Simulation summary

formula	symmetry	theory	result
Li$_{2}$O$_{3}$Re	R-3c	DFT-r2SCAN	bulk modulus 173 GPa
Ba$_{2}$O$_{6}$SrW	Pn-3	DFT-r2SCAN	field gradient Vzz (O) 0.73 ×10²¹ V/m²; field gradient's asymmetry (O) 0.83; quadrupole coupling size (O) 0.450 MHz; highest NQR line (O) 0.123 MHz
Li2InVF6	P1	r2SCAN+U	electron mass (at 15° from [01−1]) 21 m_e; electron mass (at 6° from [110]) 42 m_e
Pd$_{4}$W	I4/m	DFT-r2SCAN	elastic constant (C16) -27.8 GPa
Mn3Ru	Cmcm	DFT-r2SCAN	nearest neighbours (Mn–Mn) 2.58 Å; nearest neighbours (Mn–Ru) 2.61 Å
C$_{8}$H$_{10}$FeN$_{4}$O$_{6}$S$_{2}$	P-1	r2SCAN+rVV10	formation energy -0.55 eV per atom
AlFe$_{4}$Ti$_{5}$	P4/mmm	DFT-r2SCAN	interband ε2 (0.5 eV) 61; interband ε2 (0.75 eV) 40; interband ε2 (1 eV) 31; interband ε2 (1.25 eV) 31; interband ε2 (1.5 eV) 29; interband ε2 (2 eV) 22
PbMnO$_{3}$ (lead manganite)	P2/c	r2SCAN+U+rVV10	states at the Fermi level per eV per atom of its element (Pb 6s) 0.048; states at the Fermi level per eV per atom of its element (Pb 6p) 0.039; states at the Fermi level per eV per atom of its element (Mn 3d) 0.14; states at the Fermi level per eV per atom of its element (O 2p) 0.092